Simulation summary

We ran r2SCAN on NaClF<sub>6</sub> (C2/m, #12) and found that its cell volume per atom is 15 Å^3/atom.
We ran r²SCAN+rVV10 on PaBa<sub>2</sub>Sb<sub>3</sub> (C2/m, #12) and found that its effective mass of holes in the [10−1] direction is 1.1 m_0, its effective mass of holes in the [101] direction is 1.6 m_0 and its effective mass of holes in the b direction is 2.4 m_0.